GeP, sheet
functional: rVV10
ionization potential: 5.88 eV

RbKCu<sub>2</sub>C<sub>4</sub> (No. 47), (2,2) superlattice
functional: HSE06+BSE
binding energy of the lowest direct exciton: 0.904 eV
energy of the lowest bright exciton: 2.452 eV
onset of strong absorption (10 per μm): 2.459 eV

NiSnBi<sub>2</sub> (No. 156)
functional: HSE06
calculated band gap: 0.00 eV

NiAgIn<sub>4</sub> (No. 127), (2,2) superlattice
functional: PBEsol
density of states within about 0.4 eV of the Fermi level: 0.432 states/eV per atom

HfZrGe<sub>2</sub> (No. 11), (4,4) superlattice
functional: PBEsol
formation energy: -0.82 eV per atom

Pd4Ag2AlGa (Pmmm), 1 + 1 superlattice
functional: HSE06
formation energy: -0.67 eV per atom

TaSeS (No. 160), (1,1) superlattice
functional: HSE06+D3(BJ)
calculated band gap: 0.00 eV
measured: TaSeS (phase not stated): band gap = 0 eV (a metal, no gap)

PdNi<sub>3</sub> (No. 194)
functional: EAM (force field)
elastic constant C44: 38.46 GPa
highest zone-centre vibration of the computed cell: 273.3 cm⁻¹
Poisson's ratio (Hill average): 0.342
longitudinal speed of sound in a polycrystal: 4.716 km/s
transverse speed of sound in a polycrystal: 2.312 km/s
elastic Debye temperature: 336.8 K